MACE-MPA-0 (machine-learned potential) gives InAlO3 (space group Cm) ((001) biaxial strain, ε = -3%) a strain energy Es of 8.381 meV atom⁻¹ and a mean in-plane stress (negative in compression) of -4.461 GPa. GFN1-xTB (tight binding) gives α-Si3N4 (space group P31c) (-1.5% biaxial strain in the (10-10) plane, other dimensions held) a strain energy Es of 7.256 meV atom⁻¹ and a mean in-plane stress (negative in compression) of -7.023 GPa.